Simulation summary

hexagonal ZrPtSi (#189) | r²SCAN | Voigt–Reuss–Hill shear modulus 86.92 GPa | E_Hill 226.6 GPa | elastic stiffness c11 300.3 GPa | elastic stiffness c12 144.2 GPa | elastic stiffness c13 136.1 GPa | elastic stiffness c33 297.4 GPa